Simulation summary

PET-OMat-S (machine-learned potential) gives YPdP [P63/mmc] (+3% biaxial strain parallel to (0001), zero out-of-plane strain) (remark: without LO-TO splitting) a highest Γ-point phonon frequency of 249 cm^-1.

SOGGA predicts that Al5N3O3 [Pmm2] (remark: without LO-TO splitting) has a highest Γ-point phonon frequency of 1001 cm^-1.

DFT (PBEsol) gives ScGaAl2N4 [P4mm] (at 2 GPa) (remark: without LO-TO splitting) a highest Γ-point phonon frequency of 749 cm^-1.

DFT (PBEsol) predicts that Cu2CdSiS2Te2 [Fmm2] (at p = 2 GPa) (remark: without LO-TO splitting) has a highest Γ-point phonon frequency of 441 cm^-1.

DFT (r2SCAN) predicts that GdGa3O6 [R3] (remark: without LO-TO splitting) has a highest Γ-point phonon frequency of 695 cm^-1.

DFT (r2SCAN) gives Cs3AgTe [P63/m] (remark: without LO-TO splitting) a highest Γ-point phonon frequency of 141 cm^-1.

hybrid DFT (HSE06) gives CuCd2GaTe4 [I-4] (remark: without LO-TO splitting) a highest Γ-point phonon frequency of 207 cm^-1.

hybrid DFT (HSE06) predicts that CuZn2GaTe4 [I-42m] (+1.6% biaxial strain parallel to (100), zero out-of-plane strain) (remark: without LO-TO splitting) has a highest Γ-point phonon frequency of 195 cm^-1.

PET-MAD-S 1.6 (machine-learned potential) predicts that Y2ZnIn [Amm2] (remark: without LO-TO splitting) has a highest Γ-point phonon frequency of 179 cm^-1.

r2SCAN+D3(BJ) predicts that Rb2Na2HfTe4 [C222] (remark: without LO-TO splitting) has a highest Γ-point phonon frequency of 236 cm^-1.

PET-OMat-S (machine-learned potential) gives CuAl5 [P2/m] (remark: without LO-TO splitting) a highest Γ-point phonon frequency of 339 cm^-1.

DFT (r2SCAN) predicts that AlB3N3As [Pm] (remark: without LO-TO splitting) has a highest Γ-point phonon frequency of 1116 cm^-1.

DFT (PBEsol) predicts that MgTe [P3m1] (remark: without LO-TO splitting) has a highest Γ-point phonon frequency of 281 cm^-1.

HISS predicts that FeSi2 [P4/mmm] (-2.4% biaxial strain in the (001) plane, other dimensions held) (remark: without LO-TO splitting) has a highest Γ-point phonon frequency of 622 cm^-1.

DFT (r2SCAN) predicts that HgCd3STe3 [Amm2] (remark: without LO-TO splitting) has a highest Γ-point phonon frequency of 245 cm^-1.

DFT (PBEsol) gives Ta3W2Ru [P4/mmm] (remark: without LO-TO splitting) a highest Γ-point phonon frequency of 218 cm^-1.